DFT results

Q: What does SevenNet-l3i5 (machine-learned potential) give for IrCo5Mo2 in Amm2 (remark: without LO-TO splitting)?
A: The top optical phonon is 285 cm-1.

Task: estimate the PET-OMat-S (machine-learned potential) result for ordered La2AgIn0.5Ga0.5 in R-3m (remark: without LO-TO splitting).
Answer: top optical phonon 124 cm-1

Q: What does EAM (force field) give for Al5Co4Pt in P4/m (remark: doubtful: it relaxed to a cell whose proportions differ from the given one's by over 8%; without LO-TO splitting)?
A: The top optical phonon is 324 cm-1.

Q: What does SevenNet-l3i5 (machine-learned potential) give for Sn2CuAg2Pt in Immm (remark: without LO-TO splitting)?
A: The top optical phonon is 159 cm-1.

Task: estimate the PET-OMat-S (machine-learned potential) result for Co7Fe in Fmmm (remark: without LO-TO splitting).
Answer: top optical phonon 266 cm-1

Task: estimate the MACE-MPA-0+D3(BJ) (machine-learned potential) result for SnIBr2 in C2/m (remark: without LO-TO splitting).
Answer: top optical phonon 260 cm-1

Q: What does PBEsol give for B2Al2NP3 in P3m1 (remark: without LO-TO splitting)?
A: The top optical phonon is 855 cm-1.

Q: What does PET-MAD-S 1.6 (machine-learned potential) give for CaP2S4 in I4/m (remark: without LO-TO splitting)?
A: The top optical phonon is 429 cm-1.

Q: What does PET-OMat-S (machine-learned potential) give for ordered HfSi1.25Ge0.75 in Cm (remark: without LO-TO splitting)?
A: The top optical phonon is 371 cm-1.

Q: What does SevenNet-l3i5+D3(BJ) (machine-learned potential) give for TaBi2PO8 in P2/c (remark: without LO-TO splitting)?
A: The top optical phonon is 964 cm-1.

Task: estimate the r2SCAN result for TlAg2RbSe2 in P-3m1 (remark: without LO-TO splitting).
Answer: top optical phonon 148 cm-1

Q: What does rigid-ion Morse (force field) give for ordered Mg0.75Zn0.25Ge2O5 in Pm (remark: without LO-TO splitting)?
A: The top optical phonon is 961 cm-1.

Q: What does PBEsol give for Mn2CSb in P63/mmc (remark: without LO-TO splitting)?
A: The top optical phonon is 590 cm-1.

Task: estimate the PET-MAD-S 1.6 (machine-learned potential) result for CaKClBr2 in Cmcm (remark: without LO-TO splitting).
Answer: top optical phonon 244 cm-1

Task: estimate the PET-MAD-S 1.6 (machine-learned potential) result for Lu3InC in Pm-3m (remark: without LO-TO splitting).
Answer: top optical phonon 421 cm-1

Q: What does SevenNet-0 (machine-learned potential) give for Ni7PtCuFe3 in Pmmm (remark: without LO-TO splitting)?
A: The top optical phonon is 276 cm-1.